Computed values

monoclinic Cs₂ZrI₄Cl₂ [C2/m] was studied in r2SCAN+rVV10 shifted to the HSE06 gap, where its direct absorption edge (α = 1 μm⁻¹) equals 2.99 eV, its calculated onset–gap separation (E_onset − E_gap) equals 0.08 eV, its direct absorption edge (α = 10 μm⁻¹) equals 3.04 eV, its linear absorption coefficient (direct transitions, 589 nm) equals 0.00 per μm and its theoretical maximum power conversion efficiency of a 0.5 μm thick solar cell from direct absorption equals 4.7 %.